Simulation summary

formula  space group  case  method  remark  result
tetragonal Sr2Bi  I4/mmm  -  PBE+D3  doubtful: it includes the strain energy of another functional's geometry  formation energy -0.78 eV/atom
monoclinic BiSbSeTe2  C2/m  nanosheet, 2 layers  r2SCAN+D3(BJ)  -  cleavage energy 0.32 J/m2